crystal  space group  theory  result
Cu4 Mg1 Nd1  #216  r2SCAN  middle principal plasma frequency normalised by the highest 1; flat-surface solar absorptance 36 %; light transmittance τ_v of a layer of thickness 10 nm under daylight illumination 29 %; plasmonic FOM (−Re ε/Im ε) at 800 nm 0.431; reflectivity R(λ = 800 nm) 69 %; difference in %R between polarizations (λ = 800 nm) 0 points
Co2 La3 Sn6 Tl1  #65  r²SCAN+rVV10  middle principal plasma frequency normalised by the highest 0.93; flat-surface solar absorptance 45 %; light transmittance τ_v of a layer of thickness 10 nm under daylight illumination 24 %; plasmonic FOM (−Re ε/Im ε) at 1064 nm 0.00; reflectivity R(λ = 1064 nm) 57 %; difference in %R between polarizations (λ = 1064 nm) 2 points
Ge2 Hf2 Zr1  #127  r2SCAN  middle principal plasma frequency normalised by the highest 0.85; flat-surface solar absorptance 48 %; light transmittance τ_v of a layer of thickness 10 nm under daylight illumination 27 %; plasmonic FOM (−Re ε/Im ε) at 633 nm 0.00; reflectivity R(λ = 633 nm) 46 %; difference in %R between polarizations (λ = 633 nm) 1 points
Ge1 La2 Si2  #63  r2SCAN  middle principal plasma frequency normalised by the highest 0.59; flat-surface solar absorptance 45 %; light transmittance τ_v of a layer of thickness 10 nm under daylight illumination 34 %; plasmonic FOM (−Re ε/Im ε) at 800 nm 0.18; reflectivity R(λ = 800 nm) 60 %; difference in %R between polarizations (λ = 800 nm) 18 points
Hf1 Mg3 Pt4  #51  r2SCAN  middle principal plasma frequency normalised by the highest 0.97; flat-surface solar absorptance 35 %; light transmittance τ_v of a layer of thickness 10 nm under daylight illumination 24 %; plasmonic FOM (−Re ε/Im ε) at 633 nm 0.41; reflectivity R(λ = 633 nm) 63 %; difference in %R between polarizations (λ = 633 nm) 13 points
Sb1 Sn4 Te7  #164  r²SCAN+rVV10  middle principal plasma frequency normalised by the highest 1; flat-surface solar absorptance 45 %; light transmittance τ_v of a layer of thickness 10 nm under daylight illumination 15 %; plasmonic FOM (−Re ε/Im ε) at 633 nm 0.00; reflectivity R(λ = 633 nm) 58 %; difference in %R between polarizations (λ = 633 nm) 3 points
Ag4 Se3 Tl1  #123  r²SCAN+rVV10  middle principal plasma frequency normalised by the highest 1; flat-surface solar absorptance 69 %; light transmittance τ_v of a layer of thickness 10 nm under daylight illumination 49 %; plasmonic FOM (−Re ε/Im ε) at 633 nm 0.00; reflectivity R(λ = 633 nm) 33 %; difference in %R between polarizations (λ = 633 nm) 3 points
Zr2PtSi2  Immm  r2SCAN  middle principal plasma frequency normalised by the highest 0.87; flat-surface solar absorptance 48 %; light transmittance τ_v of a layer of thickness 10 nm under daylight illumination 27 %; plasmonic FOM (−Re ε/Im ε) at 633 nm 0.00; reflectivity R(λ = 633 nm) 49 %; difference in %R between polarizations (λ = 633 nm) 13 points
O1 Zr3  #182  r2SCAN  middle principal plasma frequency normalised by the highest 0.56; flat-surface solar absorptance 45 %; light transmittance τ_v of a layer of thickness 200 nm under daylight illumination 0.00 %; plasmonic FOM (−Re ε/Im ε) at 555 nm 0.00; reflectivity R(λ = 555 nm) 54 %; difference in %R between polarizations (λ = 555 nm) 2 points
Ga1 Ge1 Mg2 Rh4  #123  r2SCAN  middle principal plasma frequency normalised by the highest 1; flat-surface solar absorptance 46 %; light transmittance τ_v of a layer of thickness 10 nm under daylight illumination 26 %; plasmonic FOM (−Re ε/Im ε) at 633 nm 0.00; reflectivity R(λ = 633 nm) 51 %; difference in %R between polarizations (λ = 633 nm) 1 points
ScTcSn4  I4/mcm  r2SCAN  middle principal plasma frequency normalised by the highest 0.63; flat-surface solar absorptance 45 %; light transmittance τ_v of a layer of thickness 200 nm under daylight illumination 0.00 %; plasmonic FOM (−Re ε/Im ε) at 555 nm 0.00; reflectivity R(λ = 555 nm) 57 %; difference in %R between polarizations (λ = 555 nm) 7 points
B2 Hf1 Ta1  #38  r2SCAN  middle principal plasma frequency normalised by the highest 0.57; flat-surface solar absorptance 48 %; light transmittance τ_v of a layer of thickness 200 nm under daylight illumination 0.00 %; plasmonic FOM (−Re ε/Im ε) at 555 nm 0.00; reflectivity R(λ = 555 nm) 49 %; difference in %R between polarizations (λ = 555 nm) 4 points